Computed values

We ran HSE06 on r²SCAN geometries on an O atom (bonded to 1 In and 2 Ga; 1.83 Å from the defect) at an O vacancy (charge +2; the missing O was bonded to 2 In and 1 Ga; nearest metals Ga at 1.7 Å, In at 2.5 Å, In at 2.7 Å, Zn at 3.1 Å and In at 3.4 Å) in low-density a-InGaZnO4 model with ρ = 4.75 g·cm⁻³ (remark: such values missed their lab check; a learned potential made the glass) and found that its ¹⁷O C_Q is 5.98 MHz.